Calculated properties

RuNiBaGe₂(100) surface (I4̄m2), film 8.1 angstroms in thickness
functional: DFT (LDA)
E_vac − E_F: 3.3 eV